Formula & Space group & Method & Result \\
\hline
Sb2Se4Te & C2/m & rev-vdW-DF2 & energy of formation -0.10 eV per atom \\
BaAu3Si & R3m & r²SCAN & calculated band gap 0.00 eV \\